First-principles data

We ran B3LYP-D4/C-PCM on the second transition state in the aqueous cleavage of the Zn-O bond of Zn(OH)(H2O)2-OZn(OH)(H2O)2 (a cluster model of an oxide of In, Ga, Zn or Sn, such as IGZO or ITO) by HO2⁻ (keeping its O-O bond) (3 further explicit waters, etchant at 1 mol/L, a path on which the metal first binds the new group; at this point: Zn-O breaks) and found that its length of the Zn–O bond to the leaving group is 2.856 Å and its imaginary frequency magnitude is 64 cm-1. We ran B3LYP-D4/C-PCM on the transition state in the aqueous cleavage of the Zn-O bond of Zn(OH)(H2O)2-OIn(OH)2(H2O) (a cluster model of an oxide of In, Ga, Zn or Sn, such as IGZO or ITO) by water (3 further explicit waters, in pure water, hydrolysis; at this point: Zn-O breaks) and found that its length of the Zn–O bond to the leaving group is 2.934 Å and its imaginary frequency magnitude is 97 cm-1. When the second transition state in the aqueous cleavage of the Zn-O bond of Zn(OH)(H2O)2-OSn(OH)3 (a cluster model of an oxide of In, Ga, Zn or Sn, such as IGZO or ITO) by H3PO4 (3 further explicit waters, etchant at 1 mol/L, a path on which the metal first binds the new group; at this point: Zn-O breaks) is calculated with B3LYP-D4/C-PCM, the length of the Zn–O bond to the leaving group is 2.955 Å and the imaginary frequency magnitude is 72 cm-1. When the second transition state in the aqueous cleavage of the Zn-O bond of Zn(OH)(H2O)2-OIn(OH)2(H2O) (a cluster model of an oxide of In, Ga, Zn or Sn, such as IGZO or ITO) by H3PO4 (3 further explicit waters, etchant at 1 mol/L, a path on which the metal first binds the new group; at this point: Zn-O breaks) is calculated with B3LYP-D4/C-PCM, the length of the Zn–O bond to the leaving group is 3.007 Å and the imaginary frequency magnitude is 77 cm-1. When the first transition state in the aqueous cleavage of the Zn-O bond of Zn(OH)(H2O)2-OGa(OH)2(H2O) (a cluster model of an oxide of In, Ga, Zn or Sn, such as IGZO or ITO) by HF with H3O⁺ (3 further explicit waters, etchant at 1 mol/L, its parts already together, a path on which the metal first binds the new group; at this point: Zn-F forms) is calculated with B3LYP-D4/C-PCM, the length of the Zn–O bond to the leaving group is 1.974 Å, the imaginary frequency magnitude is 119 cm-1, the length of the forming Zn–F bond is 2.554 Å and the angle θ between the incipient bond and the bond to the leaving group (LG) is 91 °.